First-principles data

SCAN run on As3Co2Ni3Pd [Amm2, No. 38] (remark: doubtful: it includes the strain energy of another functional's geometry) finished: mixing energy relative to CoNiAs and PdNiAs in the P-62m structure = -4.209 meV/atom